Calculations on a regular C-C bond with added NH (charge +1; spin moment 1 μB; 0.1 Å into the 4H-SiC from the interface at the Si face (0001) of 4H-SiC; nearest its centre are C at 0.8 Å, N at 0.9 Å and H at 1.3 Å) in a stack of 4H-SiC with SiO$_{2}$ films on its polar faces (model 4) with PBEsol on HSE06 geometries (remark: atoms' shifts narrowly missed their lab check; one small model of the interface; a bond of the stack has broken; the named bond stays whole, and another breaks) yield an initial-state shift in the 1s binding energy of one oxygen atom caused by the defect centered 2.8 Å away of 0.60 eV, an initial-state shift in the 1s binding energy of one carbon atom caused by the defect centered 2.9 Å away of -0.03 eV, an initial-state shift in the 2p binding energy of one silicon atom caused by the defect centered 3.2 Å away of 0.56 eV, an initial-state shift in the 1s binding energy of one oxygen atom caused by the defect centered 3.2 Å away of 0.62 eV, an initial-state shift in the 2p binding energy of one silicon atom caused by the defect centered 3.3 Å away of 0.55 eV and an initial-state shift in the 1s binding energy of one oxygen atom caused by the defect centered 3.3 Å away of 0.55 eV.
With LAK on r2SCAN geometries, we obtain for an O atom (bonded to 3 In; 3.87 Å from the defect) at an O vacancy holding two H (charge +2; as one H on metal and a hydroxyl; the missing O was bonded to 2 In and 2 Zn; nearest metals Zn at 1.9 Å, In at 2.1 Å, Zn at 2.6 Å, In at 3.0 Å and In at 3.6 Å) in amorphous In-Zn-O with In:Zn = 1:1 (remark: such values missed their lab check; a learned potential made the glass) a ¹⁷O quadrupole coupling C_Q (eQV_zz/h) of 3.38 MHz.
Calculations on the reaction O-H* + Al(iPr)3 → O-Al(iPr)2* + C3H8 (first ligand exchange) on hydroxylated α-Al$_{2}$O$_{3}$(0001) surface bearing 15.3 bridging OH per nm² (simulation cell of area 1.37 nm²) with r2SCAN+rVV10 yield a calculated gap between the highest occupied and lowest unoccupied levels of the unreacted thin slab (surface states included) of 4.97 eV and a calculated final-state band gap E$_{g}$ of the thin slab (with surface states, without any gas-phase product) of 4.16 eV.
With r2SCAN+rVV10, we obtain for a shorted capacitor of polar (Pca21) Hf0.5Zr0.5O2 (001) between O-ended IrO2(100) electrodes (8 cation planes thick, ordered alloy, rutile IrO2 strained to fit the film, abrupt single-domain model, polarization counted from cubic fluorite, with 1/2 N added for each outermost cation at its top interface, polarized toward the top interface, at the interface that the polarization points toward) (remark: not checked against measurements; the film reconstructed here) an areal density of N-N bonds of 1.3 per nm², a shortest length of N-N bonds of 1.16 Å and a mean length of N-N bonds of 1.16 Å.
Calculations on O on N's site next to Zr on Al's site in wurtzite AlN in P63mc (charge 0, spin 1, about Cs symmetry, nucleus: Al with 4 N at 1.84 to 1.90 Å, 3.26 Å from the atom with the most spin, mean of 2 alike) with r2SCAN on HSE06 geometries (remark: the ground state is unsure; the isotropic part lacks core polarization) yield an a$_{iso}$(²⁷Al) of 14.4 MHz and a ²⁷Al dipolar hyperfine coupling b (A$_{∥}$ = a$_{iso}$ + 2b) of 0.89 MHz.
With r2SCAN with semicore states, we obtain for an O atom (bonded to 2 In and 2 Ga at 2.11 to 2.21 Å) in amorphous In-Ga-O with In:Ga = 2:1 (pristine structure from quench run 6) (remark: such values missed their lab check; a learned potential made the glass) a ¹⁷O quadrupole coupling C_Q (eQV_zz/h) of -2.76 MHz.
Calculations on the reaction Al(hfac)(CH3)* → Al(hfac)* + CH3* on Rh(100) (hfac: hexafluoroacetylacetonate) with optB88-vdW//rev-vdW-DF2 (remark: the same calculation in rev-vdW-DF2 missed its lab check) yield an E$_{a}$ from the adsorbed reactant of 0.81 eV.
With r2SCAN+rVV10, we obtain for the reaction 1/2 H2(g) → H(surface) on initially bare β-Si$_{3}$N$_{4}$(10$\bar{1}$0) surface at an adsorbed H coverage of 3.0 nm⁻² (cell area 1.32 nm²) (remark: not checked against measurements; a rebuilt layer, which a real surface needn't reach) an avg. reaction energy, zero to current coverage of -1.68 eV and a mean reaction energy between 1.5 nm⁻² and this coverage of -1.73 eV.
With r2SCAN+rVV10 with HSE06 band edges, we obtain for Rh at the Ge position ($\mathrm{Rh_{Ge}}$) in Ge$_{4}$Se$_{3}$S in P$\bar{1}$ (ordered alloy, 2i site coordinated by 1 S and 2 Se, mean distance 2.53 Å) (remark: less sure for a partly filled d or f shell; a lower state may be missing) a transition level ε(1+/0) measured from the VBM of 0.37 eV, a transition level ε(1+/0) measured down from the CBM of 1.09 eV, a transition level ε(0/1-) measured from the VBM of 0.74 eV and a transition level ε(0/1-) measured down from the CBM of 0.72 eV.
Calculations on the protonolysis reaction RhClF$_{2}$(g) + HF(g) → RhF$_{3}$(g) + HCl(g) with ωB97X-D3(BJ) yield an entropy of reaction at 298 K and 1 bar of 6.3 J/(mol K) and a zero-point energy correction to the reaction enthalpy of -5.4 kJ mol⁻¹.
Calculations on the band of the symmetric C-H stretch of CH3 bonded to C (mixed with the symmetric C-H stretch of CH2 bonded to two C; one mode per cell) at the reacting site before the step O-H* + O-Si(nPr)Cl2* → (O)2Si(nPr)Cl* + HCl (earlier: Si(nPr)Cl3 binds at O-H and loses Cl as HCl) on a-SiO$_{2}$ (4.1 OH/nm²) (simulation cell of 1.5 nm²) with r2SCAN+rVV10 (remark: not checked against measurements; one small patch, and a learned potential made the glass) yield an infrared band strength per cell for out-of-plane polarisation of 1.0 km/mol.
With HISS, we obtain for Zn at the Y position ($\mathrm{Zn_{Y}}$) in cubic yttrium sesquioxide (yttrium site having 6 oxygen neighbours, mean distance 2.28 Å, excess of spin-up over spin-down worth 0 μB at charge -1 and 1 μB at charge -2) (remark: it has rearranged away from the named sites; one charge is never the lowest (negative U); the host itself traps this carrier about as well; this method missed its lab check) a transition level ε(1-/2-) measured from the VBM of 6.27 eV and a transition level ε(1-/2-) measured down from the CBM of 0.15 eV.